{"formula": "interstitial H near the interface of SiO2 on Si(111)", "case": "0.8 Å into the amorphous SiO2 from interface 2, bonded to 1 O at charge +1, bonded to 1 Si at charge -1", "xc": "HISS", "remark": "one site in one model; a metastable level in HSE06; its rebonding leaves an atom further out short of a bond; the same calculation in HSE06 missed its lab check", "Fermi energy relative to the Si VBM at which charge states +1 and 0 are equally stable [eV]": 0.88, "Fermi energy relative to the Si VBM at which charge states 0 and -1 are equally stable [eV]": 1.02}
{"formula": "Si vacancy defect near the (001) Si/Al2O3 interface", "case": "0.2 Å into the Si from interface 1, the upper (001) face of Si against Al2O3, at a site bonded to 2 O + 2 Si", "xc": "DFT-HSE06", "remark": "one site in one model; one charge is only metastable; includes a wider rearrangement of the stack; its rebonding leaves an atom further out short of a bond; not converged with the cell's size; this method missed its lab check", "Fermi energy relative to the Si VBM at which charge states 0 and -1 are equally stable [eV]": 1.73, "energy from the 0/-1 defect level up to the conduction band minimum of silicon [eV]": -0.61, "(0/-1) charge transition level above the VBM of amorphous Al2O3 [eV]": 3.92, "CTL (0/-1) depth below the a-Al2O3 CBM [eV]": 1.52}
{"formula": "F-decorated O vacancy close to the interface of Si4O5N2 on Si(001)", "case": "distance from interface 1 into the amorphous Si4O5N2: 0.6 Å", "xc": "DFT-HSE06", "remark": "one site in one model; this method missed its lab check", "Fermi energy relative to the Si VBM at which charge states +1 and 0 are equally stable [eV]": 0.45, "Fermi energy relative to the Si VBM at which charge states 0 and -1 are equally stable [eV]": 0.60}
{"formula": "near-interface H interstitial in Si3N4/Si(111)", "case": "site in a-Si3N4 at 0.9 Å from interface no. 1, coordinated by 1 N in the +1 state and by 1 N in the -1 state", "xc": "HISS", "remark": "one site in one model; a metastable level in HSE06; the H stays a proton, with its electrons on the stack's own atoms; the same calculation in HSE06 missed its lab check", "Fermi energy relative to the Si VBM at which charge states 0 and -1 are equally stable [eV]": 1.25}